amorphous InGaZnO₄ quenched at 270 K/ps, O atom (bonded to 1 In, 2 Ga and 1 Zn; 3.08 Å from the defect) at an O vacancy (charge 0; the missing O was bonded to 2 In and 1 Ga; nearest metals Ga at 1.6 Å, In at 1.7 Å, In at 2.5 Å, In at 3.5 Å and In at 3.5 Å) | r2SCAN meta-GGA (remark: such values missed their lab check; a learned potential made the glass) | ¹⁷O NMR quadrupolar coupling parameter C_Q: -0.60 MHz | η_Q: 0.71